Simulation summary

According to r²SCAN+U, Ba<sub>2</sub>Ni<sub>7</sub>F<sub>18</sub> in P-1 has a DOS effective mass m<sub>d</sub>* of the conduction band of 13 mₑ, a conduction band effective density of states N<sub>c</sub> at 300 K of 1.2e+21 per cm³, an energy of the next same-spin conduction band above the lowest conduction band of 0.03 eV, an energy of the opposite-spin conduction band minimum above the CBM of 0.27 eV, an effective mass of a hole (m*<sub>h</sub>) of 18 mₑ and a hole density-of-states effective mass of 12 mₑ.
According to r²SCAN+rVV10, Fr3RbSe2 in P-4m2 has a DOS effective mass m<sub>d</sub>* of the conduction band of 0.29 mₑ, a conduction band effective density of states N<sub>c</sub> at 300 K of 3.9e+18 per cm³, an energy offset of the second conduction band from the first of 1.05 eV, an effective mass of a hole (m*<sub>h</sub>) of 2.2 mₑ, a hole density-of-states effective mass of 2.1 mₑ and an effective density of states in the valence band at 300 K of 7.8e+19 per cm³.
According to r²SCAN+rVV10, ordered Sn<sub>0.75</sub>Ge<sub>0.25</sub>Te in R3m has a DOS effective mass m<sub>d</sub>* of the conduction band of 0.39 mₑ, a conduction band effective density of states N<sub>c</sub> at 300 K of 6e+18 per cm³, an energy offset of the second conduction band from the first of 0.08 eV, an effective mass of a hole (m*<sub>h</sub>) of 0.097 mₑ, a hole density-of-states effective mass of 0.16 mₑ and an effective density of states in the valence band at 300 K of 1.6e+18 per cm³.
According to r²SCAN, Na<sub>2</sub>SeO<sub>3</sub> in P2<sub>1</sub>/c has a DOS effective mass m<sub>d</sub>* of the conduction band of 1.8 mₑ, a conduction band effective density of states N<sub>c</sub> at 300 K of 6.1e+19 per cm³, an energy offset of the second conduction band from the first of 0.00 eV, an effective mass of a hole (m*<sub>h</sub>) of 3.0 mₑ, a hole density-of-states effective mass of 4.1 mₑ and an effective density of states in the valence band at 300 K of 2.1e+20 per cm³.